Simulation summary

iron copper silicide FeCuSi (Cmcm), P = 16 GPa; DFT-PBEsol; density of states within about 0.4 eV of the Fermi level: 0.522 states/eV per atom; largest spin moment on one atom: 1.234 μB
intermetallic NpAlGa (P6/mmm), +3.6% biaxial (0001) strain at constant perpendicular cell length; optB86b-vdW; density of states within about 0.4 eV of the Fermi level: 1.564 states/eV per atom; spin polarisation near the Fermi level: 41.06 %; largest spin moment on one atom: 3.736 μB
intermetallic MgZr₆Al (Amm2); DFT-r2SCAN; density of states within about 0.4 eV of the Fermi level: 0.865 states/eV per atom; energy relative to the P4/mmm order: -1.617 meV/atom
intermetallic NbCuNi (Pma2); TPSS; density of states within about 0.4 eV of the Fermi level: 1.315 states/eV per atom
manganese silicide MnSi₆ (Cmcm); DFT-r2SCAN; density of states within about 0.4 eV of the Fermi level: 0.351 states/eV per atom
Pd8Sn3 (C2/m); DFT-HSE06 (remark: doubtful: the average over energy may be far from the value at the Fermi level itself, and can even change the other way); density of states within about 0.4 eV of the Fermi level: 0.296 states/eV per atom
Ge1 Si1 Ta1 V2 Zr1 (Pm); DFT-PBEsol; density of states within about 0.4 eV of the Fermi level: 0.497 states/eV per atom
intermetallic W₂Ir₄CuNi (P4/nmm), +1.5% (001) biaxial strain; DFT-r2SCAN; density of states within about 0.4 eV of the Fermi level: 0.611 states/eV per atom; energy relative to the unstrained cell: 6.956 meV/atom; mean in-plane stress, positive in tension: 5.480 GPa
InGaSe2 (P4/mmm); rSCAN; density of states within about 0.4 eV of the Fermi level: 0.360 states/eV per atom
tin tantalum platinum selenide SnTaPt₂Se₈ (P2/m); rVV10; density of states within about 0.4 eV of the Fermi level: 0.316 states/eV per atom; shear modulus (Hill average): 19.28 GPa; Young's modulus (Hill average): 49.65 GPa; Poisson's ratio (Hill average): 0.287
C₁₀H₆Cl₂AuI₄N₂ (P1̄), -2% (001) biaxial strain; r2SCAN+D3(BJ); density of states within about 0.4 eV of the Fermi level: 0.112 states/eV per atom; energy relative to the unstrained cell: 0.721 meV/atom; mean in-plane stress, positive in tension: -0.316 GPa
C14 TaCo2 (P63/mmc), +3.6% biaxial strain in the (10-10) plane, other dimensions held; DFT-r2SCAN; density of states within about 0.4 eV of the Fermi level: 1.456 states/eV per atom; energy relative to the unstrained cell: 55.78 meV/atom; mean in-plane stress, positive in tension: 18.59 GPa
Fe3PtNi2 (Pmma); rev-vdW-DF2; density of states within about 0.4 eV of the Fermi level: 0.843 states/eV per atom; spin polarisation near the Fermi level: -28.99 %; largest spin moment on one atom: 2.714 μB
magnesium cobalt arsenide MgCo₆As₄ (P6̄m2); BEEF-vdW; density of states within about 0.4 eV of the Fermi level: 0.732 states/eV per atom
B4 Mo1 Nb1 Re1 V1 (Amm2), +1% biaxial (100) strain at constant perpendicular cell length; rMS-RPBEl; density of states within about 0.4 eV of the Fermi level: 0.438 states/eV per atom
SnPt3S4Se4 (P3m1), at 2 GPa; DFT-PBEsol; density of states within about 0.4 eV of the Fermi level: 0.190 states/eV per atom